DFT results

Calculations on AgAuCuBi (P3m1) (constrained to the AgAuCuSn lattice) with AM05 (remark: doubtful) yield an average electron speed at the Fermi level of 10.04 10⁵ m/s.